With HSEsol, we obtain for a slab model of the (001) surface of ZrNb₂Mo₂ (about 9 Å thick (on the ordered crystal's own axes), with Ta for the outermost Mo) a work function Φ of 4.87 eV. With DFT (r2SCAN), we obtain for the (110) monoclinic NbWMo surface [C2/m] (7.8 Å film) a work function Φ of 3.98 eV. Calculations on the (010) orthorhombic CaMg₅Ag₂ surface [Immm] (4.3 Å film) with hybrid DFT (HSE06) yield a work function Φ of 3.32 eV. Calculations on the (112̄0) hexagonal Hf₄GePN₂ surface [P6̄m2] (4.9 Å film) with r2SCAN+SOC yield a work function Φ of 3.54 eV. Calculations on the (110) tetragonal TaPd₂Cu surface [P4/mmm] (10.0 Å film) with rev-vdW-DF2 yield a work function Φ of 4.71 eV. With DFT-PBEsol, we obtain for the (100) tetragonal SrCuIn₃ surface [I4mm] (4.5 Å film) a work function Φ of 3.82 eV. Calculations on the (001) orthorhombic LaIrIn₂ surface [Cmcm] (4.1 Å film) with rev-vdW-DF2 yield a work function Φ of 3.94 eV. Calculations on the (112̄0) trigonal CsInVCl₆ surface [P312] (9.8 Å film) with r2SCAN+rVV10 (remark: not the ground state; doubtful: the cell's symmetry or starting geometry may have kept it from a lower structure) yield a work function Φ of 4.93 eV. With MS1, we obtain for the (112̄0) rhombohedral BaSr₂Cu surface [R3̄m] (4.3 Å film) a work function Φ of 2.43 eV. With r2SCAN+rVV10, we obtain for a 2D sheet of monoclinic HfZr₂STe₅ [Cm] (1 layer) (remark: doubtful) a work function Φ of 4.97 eV. With PBEsol+SOC, we obtain for the (001) surface of PaCl4 [I41/amd] (5.6 Å film) (remark: doubtful) a work function Φ of 4.40 eV. Calculations on the (10-11) surface of WPd4 [R-3m] (9.5 Å film) with WC yield a work function Φ of 4.67 eV. With DFT-PBEsol, we obtain for a slab model of the (110) surface of Cs₂CrF₆ (about 13 Å thick, with Cl for the outermost F) a work function Φ of 6.25 eV. With DFT-PBEsol, we obtain for the (100) surface of Pd2CuAl [I4/mmm] (10.0 Å film) a work function Φ of 4.68 eV. Calculations on a slab model of the (111) surface of SrTl₃ (about 8 Å thick, with Ca for the outermost Sr) with HSEsol yield a work function Φ of 3.56 eV. Calculations on the (100) monoclinic Hf₂PdSi₂ surface [C2/m] (17.9 Å film) with DFT (r2SCAN) yield a work function Φ of 4.11 eV.